Within BEEF-vdW, GeIrMo (Imma, No. 74) is found to have a volume of 15.2 Å3/atom. Ge2PbSi8Sn (P1, No. 1) was studied in HSE06 hybrid DFT, where its volume equals 22.9 Å3/atom. AuZn2Zr3 (P4mm, No. 99) was studied in r2SCAN+D3(BJ)-ATM+SOC, where its volume equals 18.8 Å3/atom. Within r2SCAN0, SrAlGaB2O7 (R3) (+1.5% biaxial strain in the (0001) plane) is found to have a volume of 14.3 Å3/atom. Within MS0, CLa2P3 (Imm2, No. 44) is found to have a volume of 20.9 Å3/atom. Within DFT (PBEsol), Zr4LiCu (Cmmm) is found to have a volume of 19.1 Å3/atom. Within HSE06+D3(BJ), PtS2SnTe2 (P3m1, No. 156) is found to have a volume of 23.3 Å3/atom. Within DFT-LDA, Si5C (P3m1) is found to have a volume of 16.4 Å3/atom. Zr2CSb (P63/mmc) was studied in DFT (PBEsol), where its volume equals 17.5 Å3/atom. Within SCAN, FeMnNbSn (F-43m, No. 216) is found to have a volume of 14.1 Å3/atom. Al2AsIn2Sb3 (P-4m2, No. 115) was studied in r2SCAN meta-GGA, where its volume equals 30.6 Å3/atom. ordered AlP0.5Sb0.5 (R3m, No. 160) (at 1 GPa) was studied in PET-MAD-S 1.6+D3(BJ) (machine-learned potential), where its volume equals 24.1 Å3/atom.